Task: estimate the r²SCAN result for an In atom (neighbours O at 2.08, 2.11, 2.14, 2.20 and 2.32 Å; nearest metal Zn at 2.76 Å; 3.59 Å from the defect) at an O vacancy with one H 3.9 Å away (charge 0; as H on metal; the missing O was bonded to 1 In, 2 Ga and 1 Zn; the metals nearest to the vacant site are In at 2.0 Å, Zn at 2.3 Å, Zn at 2.4 Å, In at 2.6 Å and Zn at 3.5 Å) in amorphous InGaZnO4 of low density (5.24 g/cm³) (remark: a learned potential made the glass; it may ionize in a larger cell; this form is never the stable one in HSE06).
Answer: net s spin on the atom (in its PAW sphere) 0.010 electrons, net p spin on the atom (in its PAW sphere) 0.001 electrons and net d spin on the atom (in its PAW sphere) 0.000 electrons

Q: What does r²SCAN give for a Ga atom (neighbours O at 1.82, 1.85 and 1.89 Å; H at 1.60 Å; nearest metal Zn at 3.01 Å; 1.6 Å from the defect) at an O vacancy holding one H (charge 0; as H on metal; the missing O was bonded to 3 Ga; nearest metals Ga at 1.7 Å, Ga at 1.9 Å, Ga at 2.3 Å, Zn at 3.4 Å and Zn at 3.7 Å) in amorphous Ga-Zn oxide (Ga:Zn = 1:2) (remark: a learned potential made the glass; it may ionize in a larger cell; this form is never the stable one in HSE06)?
A: The net s spin on the atom (in its PAW sphere) is 0.003 electrons, the net p spin on the atom (in its PAW sphere) is 0.012 electrons and the net d spin on the atom (in its PAW sphere) is 0.004 electrons.

Q: What does HSE06 on r2SCAN geometries give for an In atom (neighbours O at 2.02, 2.03, 2.12, 2.15 and 2.44 Å; nearest metal In at 3.17 Å; 4.7 Å from the defect) at an O vacancy holding one H (charge 0; as H on metal; the missing O was bonded to 2 In and 2 Zn; nearest metals Zn at 1.8 Å, In at 2.1 Å, Zn at 2.5 Å, In at 2.5 Å and Zn at 3.7 Å) in amorphous mixed oxide of indium, gallium and zinc in the atomic proportions 3:1:1 (remark: a learned potential made the glass; it may ionize in a larger cell; this form is never the stable one in HSE06)?
A: The net s spin on the atom (in its PAW sphere) is 0.004 electrons, the net p spin on the atom (in its PAW sphere) is 0.003 electrons and the net d spin on the atom (in its PAW sphere) is 0.001 electrons.

Q: What does LAK on r2SCAN geometries give for an In atom (neighbours O at 2.05, 2.09, 2.13, 2.16 and 2.18 Å; nearest metal Zn at 2.94 Å; 4.96 Å from the defect) at an O vacancy with one H 3.4 Å away (charge 0; as H on metal; the missing O was bonded to 2 Ga and 1 Zn; the metals nearest to the vacant site are Ga at 1.3 Å, Ga at 2.0 Å, Zn at 2.6 Å, Zn at 3.1 Å and Zn at 3.4 Å) in amorphous mixed oxide of indium, gallium and zinc in the atomic proportions 1:1:2 (remark: a learned potential made the glass; this form is never the stable one in HSE06)?
A: The net s spin on the atom (in its PAW sphere) is 0.003 electrons, the net p spin on the atom (in its PAW sphere) is 0.002 electrons and the net d spin on the atom (in its PAW sphere) is 0.001 electrons.